DFT results

compound; space group; case; expt.; method; result
orthorhombic LuFeSi2; Cmcm; (170) slab; -; r²SCAN; γ_surf 1.36 J/m^2
monoclinic Ag2Zn2SiO5; C2; -; -; r²SCAN; cell volume per atom 12.5 Å³ per atom
orthorhombic LaAu2InO4; Cmcm; -; -; r²SCAN; calculated band gap 1.72 eV
hexagonal VBN2; P63mc; -; -; r²SCAN; calculated band gap 0.67 eV
cubic Th2Mo2O7; Fd-3m; -; -; r2SCAN+U; net spin moment 0.00 Bohr magnetons per atom
Li3FeN2; Ibam; -; -; LDA; "density 3.47 g/cm³; decomposition energy ΔEd (compound minus competing phases) -25 meV/atom"
monoclinic Ca2NiAg; C2/m; -; -; r²SCAN; cell volume per atom 25.6 Å³ per atom
tetragonal MgHf2Ta2C2; I4/mmm; -; -; r²SCAN; net spin moment 0.00 Bohr magnetons per atom
orthorhombic Ti2Mo3Al5; Cmmm; -; -; r²SCAN; cell volume per atom 15.4 Å³ per atom
NaSr5Ni5O15; C2; -; -; r2SCAN+U; net spin moment 0.00 Bohr magnetons per atom
triclinic MoCu6; P-1; no spin; -; r²SCAN; formation energy from the elements 0.06 eV per atom
monoclinic La4YTi4N10; Cm; -; -; r²SCAN; net spin moment 0.00 Bohr magnetons per atom
tetragonal VAu5BeSb3; P4/m; -; -; r2SCAN+rVV10; formation energy from the elements -0.02 eV per atom
orthorhombic Mn2SnGe; Imm2; -; -; r²SCAN; formation energy from the elements -0.07 eV per atom
hexagonal CuHfO3; P63cm; -; -; r2SCAN+U; cell volume per atom 11.3 Å³ per atom
monoclinic TlGaSe2; Cc; -; TlGaSe2 (C2/c): density 6.4 g/cm³; r2SCAN+rVV10; "density 6.47 g/cm³; decomposition energy ΔEd (compound minus competing phases) -81 meV/atom; cohesive energy per atom 3.37 eV per atom"